First-principles data

1. Al2Ga5N7 [Imm2], ordered Imm2 structure with 48% unlike-atom pairs: HSE06 (remark: doubtful: it includes the strain energy of another functional's geometry) E − E(Imm2 order, 29% unlike pairs) -1.894 meV atom⁻¹